First-principles data

We ran DFT-r2SCAN on Li14UZr6N14 (P-3) and found that its volume is 10 Å³ per atom. We ran r2SCAN+rVV10 on CrVSbO₈ (C222₁) and found that its volume is 16 Å³ per atom. We ran DFT-r2SCAN on Pd₅Si₂ (C2/c) and found that its volume is 15 Å³ per atom. We ran r2SCAN+rVV10 on BaSr3(O2)4 (Cmmm) and found that its volume is 14 Å³ per atom. We ran DFT-r2SCAN on Be4Sb2Te3 (P-4m2) and found that its volume is 25 Å³ per atom. When Zr₄Co₄Si₇ (I4/mmm) is calculated with DFT-r2SCAN, the volume is 14 Å³ per atom. We ran DFT-r2SCAN on AgZn₂GaS₄ (I4̄2m) and found that its volume is 20 Å³ per atom. When AlP (aluminum phosphide) (P2/m) is calculated with DFT-r2SCAN, the volume is 21 Å³ per atom. When Sr2CBi (I-42d) is calculated with r2SCAN+rVV10, the volume is 29 Å³ per atom. When Cs₄Ag₂₁Cd₁₂ (P3̄) is calculated with r2SCAN+rVV10, the volume is 27 Å³ per atom. We ran r2SCAN+rVV10 on CsAsSe₆ (Pmn2₁) and found that its volume is 34 Å³ per atom. When CTAS (CTAS) is calculated with DFT-HSE06, the volume is 12 Å³ per atom.